First-principles data

| Compound | Symmetry | Theory | Electron band mass [m_e] |
|---|---|---|---|
| hexagonal YbBaSi₄N₇ | P6₃mc | DFT-r2SCAN | 9.20 |